V6IrAl [Pm-3], Ag substituting for Ir, 1 in 4
functional: DFT-LDA
remark: doubtful: it includes the strain energy of another functional's geometry
substitutional energy: 3.2 eV